Simulation summary

## NaLiNb2Te4 (C2/m)
hybrid DFT (HSE06) results
calculated bandgap energy: 0.00 eV

## Na8HfGe4Se12 (P2)
DFT (r2SCAN) results
total magnetic moment per atom: 0.00 Bohr magnetons per atom

## KPt2Te3 (R-3m)
r2SCAN+rVV10 results
modulus of rigidity (G): 16 GPa
E: 40 GPa

## Mn5Fe (Cmmm)
DFT (r2SCAN) results
D_calc: 6.74 g/cm3
ΔE vs. competing phases: 38 meV atom⁻¹
cohesion energy: 3.43 eV per atom
electronic DOS g(E_F): 0.50 per eV per atom